{"compound": "hexagonal La2O3", "space_group": "P-3m1", "system": "Al on La's site, charge +1, spin 1/2, about Cs symmetry, nucleus: La with 7 O at 2.34 to 2.80 Å, 2.8 Å from the atom with the most spin, mean of 2 alike", "method": "PBEsol on HSE06 geometries", "remark": "the isotropic part lacks core polarization", "isotropic ¹³⁹La hyperfine coupling a [MHz]": -6.76, "axial ¹³⁹La hyperfine coupling b (A∥ = a + 2b) [MHz]": -0.64}